Computed values

Ba2MnTeO6 in Fm-3m, No. 225 by r2SCAN+U => bandgap pressure coefficient αP -11.5 meV/GPa, calculated ∂Eg/∂(ln V) 1.48 eV, calculated volume deformation potential of the minimum direct band gap 1.48 eV, logarithmic volume derivative of the magnetic moment 0.08, incompressibility K 128 GPa
Ti4Rh5Al in P4/mmm by r2SCAN meta-GGA => imaginary part of the interband dielectric function at 3 eV 19, imaginary part of the interband dielectric function at 5 eV 11
iron indium oxide Fe2InO4 in C2/m, No. 12 by r2SCAN+U => largest local spin moment inside an integration sphere 3.63 μ_B
Mn6OF11 in C2, No. 5 by r2SCAN+U => electric field gradient (EFG) Vzz at oxygen nuclei 12.3 ×10²¹ V/m², EFG asymmetry parameter η at the O site 0.42, abs(CQ) for O 7.60 MHz, highest NQR transition frequency for O 2.21 MHz
orthorhombic BFO by r2SCAN+U => ratio of bulk to shear moduli (K/G) 2.38, longitudinal speed of sound 5.71 km s⁻¹, transverse speed of sound 2.96 km s⁻¹, average sound velocity 3.32 km s⁻¹, Debye temperature 431 K, κ_min 1.2 W/m-K
AgMn(PO4)2 in C2/m, No. 12 by r2SCAN+U => net spin moment 0.00 μB/atom
potassium neptunium iodide K2NpI6 in R-3, No. 148 by r2SCAN+rVV10 => net spin moment 0.00 μB/atom
Rb2BaPa2O7 in I4/mmm by r2SCAN meta-GGA => ΔEf -3.30 eV per atom
ZrCo5P2 in Immm by r2SCAN meta-GGA => electric field gradient (EFG) Vzz at zirconium nuclei 5.45 ×10²¹ V/m², EFG asymmetry parameter η at the Zr site 0.20, abs(CQ) for Zr 23.2 MHz, highest NQR transition frequency for Zr 6.91 MHz, electric field gradient (EFG) Vzz at phosphorus nuclei 2.89 ×10²¹ V/m², EFG asymmetry parameter η at the P site 0.59
intermetallic Ti4V3Ni5 in Amm2, No. 38 by r2SCAN meta-GGA => electron occupation of the 3d subshell per titanium atom 2.9, occupied Ti 3d band center relative to the Fermi level -1.69 eV, electron occupation of the 3d subshell per vanadium atom 4.0, occupied V 3d band center relative to the Fermi level -1.89 eV, electron occupation of the 3d subshell per nickel atom 8.8, occupied Ni 3d band center relative to the Fermi level -2.68 eV
intermetallic La2CoAgIn in P4/mmm, No. 123 by r2SCAN meta-GGA => reflectivity for light of wavelength 450 nm 49 %, reflectivity for light of wavelength 550 nm 46 %, reflectivity for light of wavelength 633 nm 55 %, reflectivity for light of wavelength 650 nm 56 %
C26H36N2O4 in P-1, No. 2 by r2SCAN+rVV10 => conduction-band effective mass 21.00 m_e